DFT results

## a-GaZnO (Ga:Zn = 2:1), O atom (of a hydroxyl; neighbours Zn at 2.03 Å (which has 4 O), Ga at 2.09 Å (5 O), Zn at 2.09 Å (4 O); H at 0.973 Å; 0.97 Å from the defect) at interstitial H (charge +1; as a hydroxyl; nearest metals Ga at 2.3 Å, Zn at 2.5 Å, Zn at 2.5 Å, Ga at 2.9 Å and Ga at 3.1 Å), 1 eV smearing, energy calibration from the experimental ZnO peak position
r2SCAN with a full core hole results
remark: such values missed their lab check; a learned potential made the glass
X-ray absorption onset E_onset at the O K edge (0.25 Mb criterion): 533.84 eV
O K-edge XAS centroid (528–548 eV): 539.45 eV
O K-edge XANES peak energy (peak 1 of 3): 536.3 eV
E_peak (O K-edge XAS, 2nd of 3 peaks): 539.7 eV
E_peak (O K-edge absorption, peak 3 of 3): 545.4 eV